Computed values

When a Ga atom (with a share of the trapped electrons; neighbours O at 1.83, 1.83 and 1.91 Å; nearest metal Zn at 2.57 Å; 1.46 Å from the defect) at an O vacancy (charge 0; the missing O was bonded to 2 In, 1 Ga and 1 Zn; nearest metals Ga at 1.5 Å, Zn at 1.8 Å, In at 2.0 Å, In at 2.5 Å and Zn at 3.3 Å) in amorphous InGaZnO4 cooled from the melt at 3 K/ps is calculated with HSE06 on r²SCAN geometries (remark: such values missed their lab check; a learned potential made the glass; the sign means little, as η is near 1), the C_Q(⁷¹Ga) is 14.1 MHz and the quadrupolar asymmetry parameter η_Q is 0.89.